First-principles data

With GFN1-xTB (tight binding), we obtain for ordered Sn0.25Si0.75 in R3m ((0001) plane strained biaxially by +4.5%, remaining dimensions unchanged) an E_strained − E_unstrained of 42.43 meV/atom and an average in-plane normal stress (+ tensile, − compressive) of 5.406 GPa.
Calculations on KLaTi2O6 in P4/mmm (-0.8% biaxial strain in the (001) plane) with PET-OMat-S (machine-learned potential) yield an E_strained − E_unstrained of 1.538 meV/atom and an average in-plane normal stress (+ tensile, − compressive) of -2.552 GPa.
Calculations on MoNbV2O8 in Cmmm (biaxially strained by -1% in the (100) plane) with PET-OMat-S (machine-learned potential) (remark: doubtful: it relaxed to a cell whose proportions differ from the given one's by over 8%) yield an E_strained − E_unstrained of 0.776 meV/atom and an average in-plane normal stress (+ tensile, − compressive) of -2.297 GPa.
With PET-OMat-S (machine-learned potential), we obtain for Nb4V2C3N3 in P3m1 (+3% biaxial strain in the (11-20) plane, other dimensions held) an E_strained − E_unstrained of 30.35 meV/atom and an average in-plane normal stress (+ tensile, − compressive) of 12.92 GPa.